Compound  Symmetry  Case  Functional  Remark  Result
amorphous In-Ga-O with In:Ga = 2:1  -  In atom (bonded to 6 O at 2.09 to 2.65 Å), quenched sample no. 3, free of defects  LAK on r²SCAN geometries  such values missed their lab check, which had only other elements; a learned potential made the glass  quadrupole coupling C_Q of ¹¹⁵In -182 MHz
interstitial H in amorphous In-Al-Zn oxide (In:Al:Zn = 3:1:2)  -  mean over sites  DFT (r2SCAN)  a learned potential made the glass; not checked against measurements  lowest single-hop barrier (charge +1, the proton moves to another O) 0.69 eV
amorphous In-Ga-Zn-O (In:Ga:Zn = 1:1:2)  -  O atom (neighbours Ga at 1.79 Å (which has 4 O), Zn at 1.97 Å (4 O), In at 2.06 Å (5 O); 2.7 Å from the defect) at an O vacancy (charge +2; the missing O was bonded to 2 Ga and 1 Zn; nearest metals Zn at 2.6 Å, Ga at 2.9 Å, Ga at 3.0 Å, Zn at 3.1 Å and Zn at 3.2 Å)  LAK with a full core hole on r²SCAN geometries  such values missed their lab check; a learned potential made the glass; includes a lasting rearrangement of the glass  shift of the onset of the O K-edge absorption (relative to the same atom without the defect) 0.02 eV; shift of the centroid of the O K-edge absorption (relative to the same atom without the defect) -0.13 eV
wurtzite AlN  P63mc  Zn on Al's site, charge +1, spin 1, about Cs symmetry, nucleus: N with 3 Al at 1.91 Å and 1 Zn at 2.15 Å, with the most spin, mean of 2 alike  r²SCAN on HSE06 geometries  -  quadrupole coupling eQVzz/h of ¹⁴N 4.33 MHz; net spin on the atom (in its Voronoi cell) 0.483 electrons
free-standing Hf0.5Zr0.5O2 slab (parent phase: monoclinic P21/c, orientation: (011), cation layers: 8)  -  Hf and Zr ordered on alternate planes, each surface having 1 × (2 N in place of 3 O) per 38 Å²  r²SCAN+rVV10  not checked against measurements; the k-mesh can miss a band edge  ionisation energy (face with the higher vacuum level) 5.29 eV; ionisation energy (face with the lower vacuum level) 5.25 eV; electron affinity (face with the higher vacuum level) 1.51 eV; electron affinity (face with the lower vacuum level) 1.47 eV; computed band gap (counting any surface states) 3.78 eV
ordered Ga0.75Al0.25P  P-43m, #215  Ga-site Pb, alloy with an ordered atomic arrangement  r²SCAN with HSE06 band edges  such peaks were too low in GaN; this method missed its lab check on levels  emission peak if radiative (hole capture at charge 0) 1.40 eV
Ru-doped Σ5 (001) twist grain boundary of bcc Mo  -  substitutional (Mo replaced), solute loading 1.01 atoms per nm²  PBEsol + Landauer transport  the same calculation in r2SCAN missed its lab check on pure metals' clean boundaries; may not be converged  specific resistance added to the clean boundary's 0.030 fΩ m²; specific resistance 1.10 fΩ m²; mean electron reflection probability 58.3 %; Landauer conductance per area 0.5306 ×10¹⁵ S/m²
wurtzite GaN  P63mc  B on Ga's site next to Li on Ga's site, charge -1, spin 1/2, about C1 symmetry, nucleus: Ga with 4 N at 1.92 to 2.02 Å, 2.02 Å from the atom with the most spin  r²SCAN on HSE06 geometries  the isotropic part lacks core polarization; in a test radical the isotropic part was over 25% off the all-electron value  isotropic ⁶⁹Ga hyperfine coupling a -91.2 MHz; axial ⁶⁹Ga hyperfine coupling b (A∥ = a + 2b) -2.84 MHz